Crystal & Space group & Case & Theory & Remark & Average outward movement of the atoms coordinating the defect site [Å] & Greatest distance moved by any host atom [Å] \\
\hline
Al3In5P3As5 & #6 & neutral As-on-P antisite (AsP) (next to 4 In), calculated in a cell of 32 atoms & HSE06 & - & 0.055 & 0.067 \\
ZnCaBaTe3 & #63 & neutral Ba-on-Ca antisite (BaCa), calculated in a cell of 36 atoms & HSE06 & - & 0.163 & 0.193 \\
Fe3MnN4 & #121 & neutral Fe-on-Mn antisite (FeMn), calculated in a cell of 32 atoms & r²SCAN & - & 0.013 & 0.019 \\
AlAu6Y & #12 & neutral vacancy on the Al sublattice (VAl), calculated in a cell of 32 atoms & PBEsol & - & -0.029 & 0.095 \\
IrMnHf2 & #225 & neutral vacancy on the Mn sublattice (VMn), calculated in a cell of 32 atoms & r²SCAN & - & -0.025 & 0.025 \\
Ga12ZrSc3 & #123 & neutral vacancy on the Ga sublattice (VGa) (site 3 of 5), calculated in a cell of 32 atoms & r²SCAN & - & -0.049 & 0.171 \\
Ga2ZnSc3 & #123 & neutral Ga-on-Zn antisite (GaZn), calculated in a cell of 24 atoms & r²SCAN & - & 0.005 & 0.030 \\
PtFe8Ti3 & #156 & neutral vacancy on the Ti sublattice (VTi) (next to 12 Fe and 4 Ti), calculated in a cell of 36 atoms & r²SCAN & doubtful & -0.021 & 0.116 \\
InAgMg2S4 & #8 & neutral vacancy on the S sublattice (VS) (next to 1 Ag, 2 In and 1 Mg), calculated in a cell of 32 atoms & r²SCAN & - & 0.223 & 1.226 \\
In6ZnBa & #123 & neutral vacancy on the In sublattice (VIn) (next to 3 In and 2 Zn), calculated in a cell of 32 atoms & r²SCAN & - & -0.191 & 0.414 \\
In3Pd2Y3 & #157 & neutral vacancy on the Y sublattice (VY), calculated in a cell of 24 atoms & r²SCAN & - & -0.116 & 0.368 \\
Zn3Cd3S4Se2 & #115 & neutral vacancy on the Zn sublattice (VZn) (next to 4 S), calculated in a cell of 24 atoms & r²SCAN & - & 0.066 & 0.074 \\
Ga2Al5P5As2 & Cm & neutral Al vacancy (site 5 of 5), 28-atom cell & PBEsol & - & -0.168 & 0.359 \\
TiHf2N2O3 & #38 & neutral vacancy on the Hf sublattice (VHf) (site 1 of 3), calculated in a cell of 48 atoms & HSE06 & - & 0.185 & 0.352 \\
Hf3Zr3CN3 & Cm & neutral Zr-on-Hf antisite (next to 3 C and 3 N), 30-atom cell & r²SCAN & - & 0.022 & 0.027 \\
Al8Pt & #139 & neutral vacancy on the Al sublattice (VAl) (next to 11 Al and 1 Pt), calculated in a cell of 27 atoms & r²SCAN & - & -0.026 & 0.129 \\
MnKF2Cl2 & #12 & neutral vacancy on the K sublattice (VK), calculated in a cell of 24 atoms & r²SCAN & not the ground state & 0.045 & 0.226 \\
AuInSn & P63mc & neutral Sn vacancy, 24-atom cell & r²SCAN & - & -0.098 & 0.236 \\
BaPdN & P42/mmc & neutral N vacancy, 24-atom cell & r²SCAN & - & -0.139 & 0.139 \\
Tl2LaRbI6 & #146 & neutral vacancy on the Tl sublattice (VTl) (site 2 of 2), calculated in a cell of 30 atoms & r²SCAN & - & 0.061 & 0.218 \\
Sn3Au6Pd7 & #123 & neutral Sn-on-Au antisite (SnAu) (site 3 of 3), calculated in a cell of 32 atoms & r²SCAN & - & 0.027 & 0.173 \\
PdRh3Y4 & #123 & neutral vacancy on the Rh sublattice (VRh) (site 2 of 3), calculated in a cell of 32 atoms & r²SCAN & - & 0.015 & 0.016 \\
Ta3TiC2Sn2 & #156 & neutral vacancy on the C sublattice (VC) (next to 6 Ta), calculated in a cell of 32 atoms & r²SCAN & - & -0.072 & 0.078 \\
MnBaS2O8 & #148 & neutral Mn-on-S antisite (MnS), calculated in a cell of 36 atoms & r²SCAN & - & 0.181 & 0.252 \\